Computed values

[HSE06+D3] Cd2SnBr6 (C2/m), sheet, 1 layer: EA = 3.35 eV
[r²SCAN] SnTiNb₂S₈, neutral vacant S site (Va_S) (site 7 of 8) in a sheet, 36-atom cell: thickness d from the bottommost to the topmost atom = 3.253 Å, avg. 1NN radial relaxation around the defect (+ outward, − inward) = 0.531 Å, maximum atomic displacement in the host lattice = 0.618 Å
[LDA] ordered In₀.₃₇₅Ga₀.₆₂₅Se (P3m1, #156), neutral vacant Se site (Va_Se) (site 8 of 8), 64-atom cell, from the pure elements (remark: doubtful: it includes the strain energy of another functional's geometry): energy of formation = 2.07 eV
[PET-OMat-S (machine-learned potential)] La₂ScZrAs₄ (P2/m, #10), neutral vacant Sc site (Va_Sc), 32-atom cell, from the pure elements: energy of formation = 4.29 eV
[r²SCAN] Ba₄Cu₂Au (C2/m, #12): volume = 39.0 Å³ per atom
[LDA] ordered Ta₀.₈Nb₀.₂ (I4/m, #87): density of electronic states g(E) within roughly 0.2 eV on either side of the Fermi level = 1.402 states/eV per atom
[r²SCAN] TaMo₄Si₃ (C2/c, #15), neutral vacant Ta site (Va_Ta), 32-atom cell: density of electronic states g(E) within roughly 0.4 eV on either side of the Fermi level = 0.577 states/eV per atom
[OFR2] Mn5Si3-type Y₅Si₃: density of electronic states g(E) within roughly 0.4 eV on either side of the Fermi level = 0.614 states/eV per atom
[r²SCAN+SOC] Pt2CuAl3 (P-4m2), Ga substituting for Al (next to 4 Pt), 1 in 12 (remark: doubtful: it includes the strain energy of another functional's geometry): substitution energy E_sub = 0.50 eV
[Stillinger-Weber (force field)] CdZn2S2Te (P3m1), (11-20) surface, 10.2 Å film: surface energy γ = 0.82 J m-2
[SCAN+rVV10] SrPt₃P (C2/m, #12), neutral Ar interstitial (Arᵢ), 30-atom cell: density of electronic states g(E) within roughly 0.4 eV on either side of the Fermi level = 0.314 states/eV per atom
[PET-MAD-S 1.6 (machine-learned potential)] ordered Mg₀.₅Zn₀.₅S₀.₇₅Te₀.₂₅ (Cm, #8): bulk elastic modulus = 57 GPa